{"formula": "gas-phase dissociation FeCp(SiH3)(CO)2⁻ → Fe(SiH3)(CO)2 + Cp⁻", "xc": "ωB97M-V//ωB97X-D3(BJ)", "remark": "not checked against measurements; the double hybrid and the other functionals disagree; a ground state's spin is unsure", "reaction energy for dissociation at 0 K [eV]": 2.90}
{"formula": "gas-phase dissociation Ga(CH2Ph)Cl2⁻ → GaCl2⁻ + CH2Ph", "xc": "ωB97M-V//ωB97X-D3(BJ)", "remark": "not checked against measurements", "reaction energy for dissociation at 0 K [eV]": 0.95}
{"formula": "gas-phase dissociation GaBr3(py)⁻ → GaBr3⁻ + pyridine", "case": "py: pyridine", "xc": "ωB97M-V//ωB97X-D3(BJ)", "remark": "not checked against measurements", "reaction energy for dissociation at 0 K [eV]": 0.75}
{"formula": "gas-phase fragmentation of TaOI⁺ to I⁺ and neutral TaO", "xc": "ωB97M-V//ωB97X-D3(BJ)", "remark": "not checked against measurements; includes a large, rough spin-orbit shift", "reaction energy for dissociation at 0 K [eV]": 5.32}
{"formula": "gas-phase dissociation ReO3Me⁻ → ReO3⁻ + CH3", "xc": "ωB97M-V//ωB97X-D3(BJ)", "remark": "not checked against measurements", "reaction energy for dissociation at 0 K [eV]": 1.30}
{"formula": "gas-phase dissociation Ni(MeCp)(allyl)⁻ → Ni(allyl) + MeCp⁻", "xc": "ωB97M-V//ωB97X-D3(BJ)", "remark": "not checked against measurements", "reaction energy for dissociation at 0 K [eV]": 2.53}
{"formula": "gas-phase fragmentation of ZrBr₄⁺ to Br⁺ and neutral ZrBr₃", "xc": "ωB97M-V//ωB97X-D3(BJ)", "remark": "not checked against measurements", "reaction energy for dissociation at 0 K [eV]": 5.40}
{"formula": "CHCl⁻ + CCl₂ fragmentation channel of gas-phase C₂HCl₃⁻", "case": "parent molecule: trichloroethylene", "xc": "ωB97M-V//ωB97X-D3(BJ)", "remark": "not checked against measurements", "reaction energy for dissociation at 0 K [eV]": 4.95}
{"formula": "the gas-phase dissociation GaH3(C2H4)⁻ → GaH3⁻ + C2H4", "xc": "ωB97M-V//ωB97X-D3(BJ)", "remark": "not checked against measurements", "reaction energy for dissociation at 0 K [eV]": 0.57}
{"formula": "gas-phase reaction RuBr₂(CO)₄⁻ (weakly bound complex) → RuBr₂(CO)₃⁻ + CO", "xc": "ωB97M-V//ωB97X-D3(BJ)", "remark": "not checked against measurements", "reaction energy for dissociation at 0 K [eV]": 0.11}
{"formula": "gas-phase dissociation RuEt(CO)⁻ → Ru(CO)⁻ + C2H5", "xc": "ωB97M-V//ωB97X-D3(BJ)", "remark": "not checked against measurements; unsure, as CCSD(T) disagrees; a ground state's spin is unsure", "reaction energy for dissociation at 0 K [eV]": 2.19}
{"formula": "F loss from CF₃OCH₃⁺ to give CH₃OCF₂⁺ in the gas phase", "case": "parent molecule: methyl trifluoromethyl ether", "xc": "ωB97M-V//ωB97X-D3(BJ)", "remark": "not checked against measurements", "reaction energy for dissociation at 0 K [eV]": 1.28}